First-principles data

r2SCAN+rVV10 predicts that PdPtBi6 in R-3 has an absorptive part of the interband relative permittivity at 3 eV of 12 and an absorptive part of the interband relative permittivity at 5 eV of 4.3.
r2SCAN meta-GGA gives YNi4Rh in Cmmm, #65 an absorptive part of the interband relative permittivity at 3 eV of 13 and an absorptive part of the interband relative permittivity at 5 eV of 5.8.